DFT results

Formula & Space group & System & Theory & Remark & E_surf [J m⁻²] \\
\hline
MgZr₂Pt & P4mm, No. 99 & (110) surface plane, 11.7 Å slab & DFT-r2SCAN & - & 1.54 \\
TaVGe & Pnma & (010) surface, 3.4 Å film & MACE-MPA-0 (machine-learned potential) & - & 2.10 \\
thallous chloroplatinate & Fm3̄m, No. 225 & (111) surface plane, 16.8 Å slab & DFT-PBEsol & - & 0.06 \\
Cs₂Li₃At₅ & C2/m, No. 12 & (010) surface plane, 9.6 Å slab & DFT-PBEsol & - & 0.12 \\
KLi2AcBi2 & P-3m1 & (11-20) surface, 4.9 Å film & DFT-PBEsol & - & 0.51 \\
InNiBi & F4̄3m, No. 216 & (110) surface plane, 9.0 Å slab & DFT-r2SCAN & - & 0.57 \\
FeCo₅Ga₆ & Immm, No. 71 & (001) surface plane, 18.1 Å slab & DFT-PBEsol & - & 1.89 \\
Y₆Zn₅Al & Cmmm, No. 65 & (010) surface plane, 22.5 Å slab & optPBE-vdW & doubtful: it includes the strain energy of another functional's geometry & 1.11 \\